Within AM05, Ga₂In₂AsN₃ in Pm, monoclinic (remark: doubtful: it includes the strain energy of another functional's geometry) is found to have an energy of mixing from InGaN2 and InGaAs2 in the Pmc21 structure of 220.7 meV/atom.